DFT results

r²SCAN+rVV10 on rev-vdW-DF2 geometries run on bare Cu(100) surface, ordered monolayer of the phosphonic acid C6H7O3P (R-PO(OH)2 → RPO3H* + ½ H2, R = phenyl), 3.94 molecules per nm², 2 per cell (remark: this kind of calculation missed its lab check; such changes were mostly too negative) finished: work function shift relative to the uncoated surface = -1.83 eV